Simulation summary

[r2SCAN meta-GGA] hexagonal cesium niobium fluoride Cs3NbF8 (P63mc, #186): formation energy = -3.31 eV/atom